Simulation summary

Al3As4In (No. 215), Re_{In} center, alloy with an ordered atomic arrangement | DD-RSH-CAM | lowest stable charge state q: -1 e